Simulation summary

Crystal & Case & Theory & Remark & Clean-wall barrier for an equal wall area [eV] \\
\hline
tetragonal BaTiO3 with F replacing O at the 180° domain wall on (100) & with a and b clamped to SrTiO3, charge +1, defect at (0.5, 0.5, 0) of the non-polar parent's cell, one defect per 65 Å² of wall, wall moving held flat & r2SCAN+rVV10 & not checked against measurements & 0.321 \\
Zn in place of Ga at the 180° domain wall on (21-30) in wurtzite GaN & an IDB* with a kink every 2½ cells, whose step moves those kinks, charge -1, one defect per 87 Å² of wall & PBEsol on r2SCAN+rVV10 geometries & not checked against measurements & 1.095 \\
missing N atom at the 180° domain boundary on (11-20) in wurtzite-phase GaN & the armchair inversion boundary, charge +1, one defect per 114 Å² of wall, wall moving held flat & r2SCAN on r2SCAN+rVV10 geometries & not checked against measurements & 2.256 \\